Computed values

Task: estimate the r2SCAN result for tetragonal manganese gallium nitride (Mn3GaN) (P4/mmm).
Answer: density ρ 6.73 g/cc, energy above the convex hull of competing phases 21 meV atom⁻¹, atomization energy per atom 3.85 eV per atom and N(E_F) 0.30 per eV per atom

Task: estimate the PBE+D3 result for Ag2CO3 (P1).
Answer: magnetic moment per atom 0.00 μB per atom